PBE+D3(BJ) predicts that a 2D sheet of titanium sulfide TiS2 (space group P-3m1) (3-layer slab) has a mean nearest-neighbour (NN) spacing of 2.412 angstrom, a distance between the outermost atomic planes of 14.02 angstrom and an average layer spacing d_avg of 5.573 angstrom.
PBEsol predicts that a (110) slab of intermetallic Li3Ag (space group Fm-3m) (thickness t = 6.8 Å) has a mean nearest-neighbour (NN) spacing of 2.685 angstrom, a vertical distance between the film's topmost and bottommost nuclei of 4.632 angstrom and a min. internuclear distance of 2.608 angstrom.
PBEsol gives the (110) surface of chalcopyrite ZnSnP2 (space group I-42d) (4.0 Å film) a mean nearest-neighbour (NN) spacing of 2.355 angstrom, a vertical distance between the film's topmost and bottommost nuclei of 2.567 angstrom and a min. internuclear distance of 2.301 angstrom.
PBEsol predicts that a (11-20) slab of indium gallium aluminum arsenide In3GaAlAs5 (space group R3m) (thickness t = 8.4 Å) has a mean nearest-neighbour (NN) spacing of 2.515 angstrom, a vertical distance between the film's topmost and bottommost nuclei of 7.127 angstrom and a min. internuclear distance of 2.435 angstrom.